DFT results

Ba3Se2Po (space group P-3m1, no. 164), (10-10) slab, film thickness 4.1 Å by r2SCAN meta-GGA -> CBM depth below vacuum 2.09 eV
Pt4PdZn5 intermetallic (space group P4/mmm, no. 123), (1 1 0) slab, film thickness 6.0 Å by HSE06 hybrid DFT (remark: doubtful) -> mean density of states in a window of roughly ±0.2 eV centred on EF 0.183 states/eV per atom
NbNi2Al (space group P4/mmm), Au substituting for Ni, 5% Au by r2SCAN meta-GGA -> mean density of states in a window of roughly ±0.4 eV centred on EF 0.670 states/eV per atom
NiAuAgIn2 intermetallic (space group P3m1, no. 156), (11-20) slab, film thickness 8.8 Å by MS1 (remark: doubtful: it includes the strain energy of another functional's geometry) -> surface energy 0.90 J/m2
NiAu4Zn3 intermetallic (space group P4/mmm, no. 123), (1 1 0) slab, film thickness 6.6 Å by DFT (PBEsol) -> surface energy 1.08 J/m2
Al2Se5 (aluminum selenide) (space group C2/m, no. 12), two-dimensional crystal, 1 ML by r²SCAN+D3(BJ) -> reciprocal of the direction-averaged inverse hole effective mass 1.647 m0
ScInAl intermetallic (space group P-6m2, no. 187), (11-20) slab, film thickness 13.9 Å by N12 -> surface energy 1.13 J/m2
Ba2ThAg2Se5 (barium thorium silver selenide) (space group C2/m, no. 12), (0 1 0) slab, film thickness 4.3 Å by HSE06 hybrid DFT -> surface energy 0.46 J/m2
Sc3ZnAl2 (space group P4/mmm) by HISS -> calculated Eg 0.00 eV
Rh3Pt (space group P4/mmm) by PET-OMat-S (machine-learned potential) -> volume 14.4 Å3/atom
KC2N2I (space group C2/m) by B3LYP -> calculated widest gap in the density of states around EF 6.053 eV, calculated energy of the lowest unoccupied state relative to the highest occupied state 6.053 eV
Cd4HgS4Te (space group Imm2), (100) surface, 8.5 Å film by DFT-LDA -> ionization energy 5.52 eV
Ba2YOsO6 (space group Fm-3m), Zr substituting for Y, 1 in 4 by r2SCAN meta-GGA (remark: not the ground state) -> unit-cell edge length a 8.334 Å, mean dopant–neighbour distance over the 6 closest atoms 2.127 Å, ΔV/V (per-atom volumes) -1.508 %
Ni3GeTe2 (space group P63/mmc), sheet, 2 layers by r²SCAN+rVV10 -> cleavage energy 0.48 J/m2
Sc3Pd2In3 (space group P-62m) by optB88-vdW (remark: doubtful: it includes the strain energy of another functional's geometry) -> formation energy -0.70 eV atom⁻¹
Y8SiSe3S4 (space group R-3m), neutral S vacancy (site 1 of 2), 32-atom cell by r2SCAN meta-GGA -> mean outward NN displacement Δr around the defect -0.001 Å, largest host-atom relaxation distance 0.026 Å
RuPt2Ni2Al5 intermetallic (space group P4mm, no. 99) by TASK -> mean density of states in a window of roughly ±0.2 eV centred on EF 0.327 states/eV per atom
PbAt2 (space group P6_3mc, no. 186), two-dimensional crystal, 2 monolayers by rVV10 -> CBM depth below vacuum 4.18 eV
Sr8Ag (space group I4/mmm), (100) surface, 6.8 Å film by r²SCAN+SOC (remark: doubtful: it includes the strain energy of another functional's geometry) -> surface energy 0.33 J/m2
YAgSe2 (yttrium silver selenide) (space group P2_12_12_1, no. 19), (0 0 1) slab, film thickness 20.4 Å by HSE03 -> calculated Eg^dir 1.955 eV
MgZrSb (magnesium zirconium antimonide) (space group P4/nmm, no. 129), (1 0 0) slab, film thickness 10.8 Å by DFT (PBEsol) -> surface energy 1.27 J/m2
AgIn5 (space group Cmmm), (010) surface, 13.1 Å film by r²SCAN-L (remark: doubtful: it includes the strain energy of another functional's geometry) -> surface energy 0.28 J/m2
HfPtZn (space group Cmcm), (100) surface, 6.5 Å film by r2SCAN meta-GGA -> calculated Eg 0.00 eV
ZrTiPd2Cu2Al2 (space group P-4m2, no. 115), substitutional vanadium on the Ti site, 1 out of 4 by r2SCAN meta-GGA -> ΔE_sub 1.14 eV